DFT results

1. FeTiTaO6 in C2/m: r2SCAN+U average volume per atom 12.1 Å^3/atom
2. Mg4PoSe3 in R3m, No. 160: HSE06 calculated direct band gap 1.55 eV